| Compound | Space group | Method | Density of states within about 0.2 eV of the Fermi level [states/eV per atom] |
|---|---|---|---|
| Sc3Sb | Pm-3n | AM05 | 1.429 |
| tetragonal ordered Nb0.125Ta0.875 | #123 | HSE06 | 1.099 |